DFT results

clean Ir(111) single-crystal surface, ordered monolayer of the carboxylic acid C3H6O2 (R-COOH → RCOO* + ½ H2, R = ethyl), areal density 4.49 nm⁻², 2-molecule supercell
functional: BEEF-vdW on rev-vdW-DF2 geometries
remark: this kind of calculation missed its lab check; such changes were mostly too negative
change in work function on coating: -1.98 eV